Simulation summary

CO-precovered Ru(0001) (9.8 CO per nm²) with adsorbed H$_2$, cell cross-section 1.02 nm^2 by optB88-vdW//rev-vdW-DF2 (remark: the same calculation in rev-vdW-DF2 missed its lab check on clean surfaces; it may split as it lands) => change in adsorbate binding energy from the clean surface (positive = weakened, negative = strengthened) 0.12 eV
Cu in Fm$\bar{3}$m, No. 225, Si_Cu-N_i pair, separated by 4.04 Å, 1 host atom adjacent to both, 6 Cu around N, 108-site supercell by DFT (r2SCAN) => excess relaxation volume of the pair over the two separated defects combined -0.3 Å³, greatest distance moved by a host atom 0.14 Å, Bader charge on Si 0.12 e, nearest Si–Cu separation 2.44 Å, off-center displacement of Si 0.04 Å, Bader charge on N -1.21 e
clean Co(0001), full inhibitor layer of butylphosphonic acid (bound by BuPO3H2 → PC4H10O3* + ½ H2), 1.47 nm² supercell, coverage of 5.4 molecules/nm² by r2SCAN+rVV10 => mean d(O-Co) of the bonds to the surface 2.06 Å, mean Bader charge of the largest adsorbed fragment of a molecule -0.68 e, change in the cell's dipole moment from the uninhibited surface (positive if its positive end points outward) 1.27 e Å
TaN in P$\bar{6}$m2, No. 187, freestanding 1.17-nm-thick (11$\bar{2}$0)-oriented thin film, 8 ML, T = 300 K, I ∥ [0001], atomic-sphere projection by DFT (r2SCAN) (remark: magnetic here, unlike the bulk, perhaps spuriously; functionals differ widely on its moments; another spin state competes) => fraction of the ballistic conductance carried by layer 1 from the top (Ta/N) 27.7 %, fraction of the ballistic conductance carried by layer 2 from the top (Ta/N) 13.1 %, fraction of the ballistic conductance carried by layer 3 from the top (Ta/N) 5.4 %, fraction of the ballistic conductance carried by layer 4 from the top (Ta/N) 3.8 %, fraction of the ballistic conductance carried by layer 5 from the top (Ta/N) 3.7 %, fraction of the ballistic conductance carried by layer 6 from the top (Ta/N) 5.4 %
m-ZrO$_2$, Co incorporated on the Zr sublattice ($\mathrm{Co_{Zr}}$), N↑ − N↓ equivalent to 5 μB at q = 0 and 4 μB at q = -1 by HISS (remark: the host also self-traps holes; such barriers missed their lab check, and real ones can be far lower) => classical barrier for hole capture at charge state -1 (configuration-coordinate diagram) 0.00 eV, Marcus barrier height for hole trapping at the defect with charge -1 0.00 eV
bare Si(100), with buckled dimers (p(2×2)), Cl atom (in CH3AlCl; bonded to Al) of reacted AlMe2Cl (split into CH3AlCl (on Si) and CH3 (on Si)), coverage 0.85 per nm² by r2SCAN+rVV10 (remark: other products may be lower) => Cl–Al bond length 2.13 Å, z coordinate relative to the highest non-hydrogen atom of the slab without adsorbate 3.3 Å
AlH$_3$(N(CH$_3$)$_3$) adsorbed at the Al-terminated (110) face of Al$_3$Ta by r2SCAN+rVV10//rev-vdW-DF2 (remark: the same calculation in rev-vdW-DF2 missed its lab check on binding energies) => adsorption free energy in the harmonic approximation at 200 °C and 10 Pa -0.48 eV, adsorption free energy in the harmonic approximation at 300 °C and 10 Pa -0.20 eV, adsorption free energy in the harmonic approximation at 400 °C and 10 Pa 0.07 eV
freestanding ZrO$_2$ membrane with (001) faces and 6 cation layers, derived from the polar oIII polymorph (Pca2_1), polarization along c, 1×2 surface cell, positive and negative polar surfaces bearing 2 OH⁻ and 2 H⁺ respectively, Al-doped (2 on Zr sites, with 1 O vacancy, per 53 Å² cell), dopants in the surface cation layer on the negative side by r2SCAN+rVV10 (remark: not checked against measurements; includes a lasting rearrangement of the host) => solution energy relative to corundum and monoclinic ZrO$_2$ 0.126 eV per Al
C in Fd-3m, Al on C's site, net spin 1 μB at charge 0 and 0 μB at charge -1 by HISS (remark: such barriers missed their lab check, and real ones can be far lower) => Marcus barrier height for hole trapping at the defect with charge -1 0.54 eV
ordered Ge$_{0.25}$Si$_{0.75}$ in P$\bar{4}$m2, No. 115, Er incorporated on the Si sublattice ($\mathrm{Er_{Si}}$), ordered alloy, Wyckoff 2g, site coordination 2 Si + 2 Ge, d$_{avg}$ = 2.38 Å by hybrid DFT (HSE06) (remark: a charge may not be stable; unreliable, as a larger cell changes the relaxation energy greatly; this method missed its lab check on levels) => relaxation energy for electron capture in charge state 0 0.64 eV, average phonon energy for electron capture in charge state 0 13 meV
hydrogen interstitial (H_i) in a-In-Ga-Zn-O with In:Ga:Zn = 1:3:6, averaged over samples, Fermi level at E$_C$, chemical potential from ½H$_2$ by HSE06 (relaxed in HSE06) (remark: a learned potential made the glass; the activation energy is too high, to judge by measurements) => ΔE$_f$(min) + ΔE$_m$(long-range) for charge state +1 0.51 eV
BBB(a) → B2(a) + B(a) on RhAl(110)-Al/Rh by r2SCAN+rVV10//rev-vdW-DF2 (remark: not checked against measurements) => reaction energy with each species adsorbed separately 0.49 eV
substitution of NO$_3$⁻ for H$_2$O in aqueous [In(H$_2$O)$_6$]³⁺ to form [In(NO$_3$)(H$_2$O)$_5$]²⁺, ligand, in any protonation state: nitrate by LC-ωPBE-D3(BJ)/SMD//B3LYP-D4 with no outer waters (remark: the same calculation in ωB97M-V/SMD missed its lab check; the method's mean absolute error on like measurements is 8.8 log units) => log10 K$_{assoc}$ at T = 25 °C 2.3
a-TiO$_2$ (4.1 OH/nm²), MoCl5 adsorbed on a full inhibitor layer of butanethiol (bound by BuSH + OH* → C4H9S* + H2O; 2.7 per nm²), A = 1.46 nm², P = 10 Pa by transition-state theory on rev-vdW-DF2//r2SCAN+rVV10 (remark: not checked against measurements; one patch of a glass that a learned potential made; with estimated vibrations) => log10 θ$_{eq}$ of the intact molecule at 400 °C, neglecting reactions -4.3
amorphous multicomponent oxide with In, Ga and Zn cations in a mole ratio of 2:1:1, Zn atom (bonded to 4 O; 3.92 Å from the defect) at an O vacancy holding one H (charge +1; as H on metal; the missing O was bonded to 3 In and 1 Zn; nearest metals In at 1.9 Å, In at 2.5 Å, Zn at 2.6 Å, In at 2.7 Å and In at 3.3 Å) by DFT (r2SCAN) (remark: such values missed their lab check; a learned potential made the glass; includes a lasting rearrangement of the glass) => ⁶⁷Zn quadrupolar coupling constant C_Q 24.8 MHz, asymmetry parameter η of the electric field gradient tensor 0.64
clean Pt(111), one impact of a neutral 4 eV Xe atom, incidence angle 45° from the surface normal, impact parameters 0.88 and 1.29 Å to two top-layer Pt atoms, slab at 0 K, depth measured from the topmost host atom, positive inward by r2SCAN molecular dynamics (remark: one trajectory, not a mean) => r(projectile–nearest atom) at t = 1.3 fs 4.44 Å, r(projectile–nearest atom) at t = 27.2 fs 3.94 Å, r(projectile–nearest atom) at t = 53.6 fs 3.46 Å, r(projectile–nearest atom) at t = 80.2 fs 3.05 Å, r(projectile–nearest atom) at t = 107.6 fs 2.76 Å, r(projectile–nearest atom) at t = 137.2 fs 2.37 Å
amorphous multicomponent oxide with In, Ga and Zn cations in a mole ratio of 5:1:3, O atom (bonded to 2 In, 1 Ga and 1 Zn; 3.07 Å from the defect) at an O vacancy holding one H (charge -1; as H on metal; the missing O was bonded to 2 In, 1 Ga and 1 Zn; nearest metals In at 1.8 Å, In at 1.9 Å, In at 2.7 Å, In at 3.3 Å and Ga at 3.6 Å) by LAK on r2SCAN geometries (remark: such values missed their lab check; a learned potential made the glass; it may ionize in a larger cell; metals trap two of the electrons, and in HSE06 such forms are almost never as stable as charge +1) => ¹⁷O quadrupole coupling constant (C_Q) -3.37 MHz
splitting of chemisorbed SiClF$_2$ into adsorbed SiF$_2$ and a chlorine adatom on Si-terminated MoSi$_2$(112) with the tetragonal structure by optB88-vdW//rev-vdW-DF2 (remark: not checked against measurements) => reaction energy with each species adsorbed separately -0.11 eV
a shorted capacitor of tetragonal (P4mm) PbTiO3 (001) between SrO-ended SrRuO3(001) electrodes, 17 cation planes thick, ending in TiO2, at -2% biaxial strain, cubic perovskite SrRuO3 strained to fit the film, abrupt single-domain model by r2SCAN+rVV10 (remark: this method missed its lab check; sensitive to spin; carriers spilled into the film in r2SCAN+rVV10, so barriers and fields reflect a pinned band edge, not the interface; includes any change in the interface's bonding) => Φ$_n$(P away from electrode) − Φ$_n$(P toward electrode) 2.34 eV, change in electron barrier height on polarisation reversal (away from the electrode minus towards it, rescaled to a thick film) 3.61 eV, effective screening length of the electrodes 0.145 Å
bare TiN(100), reaction RuCp2 → C10H9Ru* + H* (by C-H scission, with the H going to the surface's N; RuCp2 = bis(cyclopentadienyl)ruthenium) at a full inhibitor layer of acetic acid (bound by AcOH → C2H3O2* + ½ H2; 5.6 per nm²), 1.78 nm² cell, gas at 10 Pa by transition-state theory on optB88-vdW//r2SCAN+rVV10 (remark: not checked against measurements; a higher saddle may lie on the way; a product has no bond to the surface, and might desorb; the product can fall back, so it assumes a further step that takes 1 s; with estimated vibrations) => log10(net TOF / s⁻¹) at 150 °C, without competing reactions -39.1, log10(net TOF / s⁻¹) at 250 °C, without competing reactions -34.0, log10(net TOF / s⁻¹) at 350 °C, without competing reactions -30.5
(0001)-oriented α-Al$_2$O$_3$ with its surface hydroxylated to 15.3 bridging OH per nm², surface O atom (bonded to H and 2 Al, and to B of the adsorbate; donating 2 H bonds to O; 0.1 Å above the adsorbate-free surface's top heavy atom) beside intact adsorbed BH3, adsorbed at an areal density of 0.73/nm² by r2SCAN on r2SCAN+rVV10 geometries => O Bader charge (ground state) -1.53 e, O Bader charge (core-hole state, incl. hole charge) -0.96 e
amorphous ternary oxide containing indium and gallium in a mole ratio of 1 to 5, Ga atom (bonded to 4 O and 1 H; to 4 O without the defect; 1.83 Å from the defect) at interstitial H (charge -1; as H on metal; nearest metals Ga at 1.7 Å, Ga at 1.8 Å, Ga at 2.3 Å, Ga at 2.8 Å and In at 3.3 Å) by DFT (r2SCAN) (remark: not checked against measurements; a learned potential made the glass; usually not the lowest form at this charge; without the cell's charged background, about 0.2 eV higher per unit of positive charge; with the core hole its sign may differ) => initial-state contribution to the Ga 1s binding energy shift from the average over Ga atoms in the defect-free film 0.16 eV, defect-induced initial-state shift in the Ga 1s binding energy of the same atom -0.09 eV
amorphous ternary oxide containing indium and gallium in a mole ratio of 3 to 1, O atom (bonded to 3 In; 3.09 Å from the defect) at an O vacancy holding one H (charge +1; as H on metal; the missing O was bonded to 1 In and 2 Ga; nearest metals Ga at 1.7 Å, In at 2.2 Å, Ga at 2.4 Å, Ga at 2.7 Å and Ga at 3.5 Å) by HSE06 on r2SCAN geometries (remark: such values missed their lab check; a learned potential made the glass) => ¹⁷O quadrupole coupling constant (C_Q) 6.63 MHz
loss of H⁻ from CF$_3$COOH on gas-phase electron attachment to leave neutral CF$_3$CO$_2$, parent molecule: trifluoroacetic acid by r2SCAN-D4//ωB97X-D3(BJ) (remark: not checked against measurements) => thermochemical threshold E$_{th}$(0 K) 3.72 eV
SiO$_2$ on the polar planes of GaN, Ga atom (bonded to 3 N at 1.93 to 1.94 Å; 2.0 Å from the defect's centre; 5.9 Å into the GaN from the interface at the Ga face (0001) of GaN) at an N vacancy (charge +1; 5.9 Å into the GaN from the interface at the N face (000-1) of GaN) in a stack by hybrid DFT (HSE06) (remark: one small model of the interface) => q_Ga (IAO, ground state) 0.69 e
InGaZnO4 in P2/m, N on O's site next to N on O's site, Ga and Zn ordered in rows, charge -1, C1 symmetry, local vibrational mode: the highest of 2 by DFT (r2SCAN) => modal KE fraction on the defect N with the smaller d$_{min}$(N–Ga) 0.82, mode KE fraction on one Ga at 1.87 Å from defect N (higher of 2 values) 0.04, mode KE fraction on one Ga at 1.87 Å from defect N (lower of 2 values) 0.03
a-SiO$_2$ (4.1 OH/nm²), reaction [C2H2N3]* + Mo(CO)6 → [C2H2N3]Mo(CO)5* + CO at a full inhibitor layer of 1,2,4-triazole (bound by triazole + OH* → C2H2N3* + H2O; 3.4 per nm²), A = 1.45 nm², P = 10 Pa by transition-state theory on optB88-vdW//r2SCAN+rVV10 (remark: not checked against measurements; one patch of a glass that a learned potential made; the slab has a lower form; with estimated vibrations) => Arrhenius activation energy for desorption of the gaseous product at 250 °C 0.16 eV, lg(k$_{des}$/s⁻¹) for gaseous product desorption, T = 250 °C 12.0
GaN (wurtzite), Sc content 16.7% of cation sites, (0001)-oriented film at +3% biaxial strain, single Ga$_{40}$Sc$_8$N$_{48}$ special quasirandom structure by DFT (r2SCAN) (remark: not checked against measurements) => static dielectric constant perpendicular to c at fixed strain 11.12, ε$_{33}$^S (static) 12.97
[In(H$_2$O)$_6$]^3+ + C$_2$H$_2$O$_2$S^2- = [In(C$_2$H$_2$O$_2$S)(H$_2$O)$_4$]^+ + 2 H$_2$O (aqueous), ligand, in any protonation state: thioglycolate by ωB97M-V/SMD//B3LYP-D4 with 12 explicit outer waters (remark: this method missed its lab check; the method's mean absolute error on like measurements is 1.8 log units) => log10 K$_{assoc}$ at T = 25 °C 16.6, standard Gibbs energy of reaction (Δ$_r$G°) at 25 °C -94.7 kJ/mol
the gas-phase dissociation MoO2Cl(OiPr) → MoOCl(OiPr) + O by r2SCAN-D4//ωB97X-D3(BJ) (remark: not checked against measurements) => BDE(0 K) 6.66 eV
Ge in Fd-3m, Si on Ge's site at the intrinsic stacking fault on (111), charge 0, relative to its site in the bulk by r2SCAN (VASP) (remark: not checked against measurements) => segregation energy in a hexagonally stacked layer 0.4 Å from the fault centre 0.004 eV, segregation energy in a hexagonally stacked layer 2.9 Å from the fault centre 0.008 eV, site energy at 3.7 Å from the fault center (cubic stacking) -0.004 eV, site energy at 10.3 Å from the fault center (cubic stacking) 0.000 eV
thermal ALD of RhSi on Si-terminated MnP-type RhSi(011) (axes b < a < c) from RhCp(CO)2, then Si2H6, doses: 10 Pa for 2 s then 100 Pa for 10 s, with 5 s purges by a mean-field microkinetic model on optB88-vdW//rev-vdW-DF2 (worse than guessing on published processes) (remark: this model missed its lab check; the model has no sink for the precursor's carbon, so any that stays limits growth) => lower limit of the ALD temperature window (scanned from 50 to 400 °C) 375 °C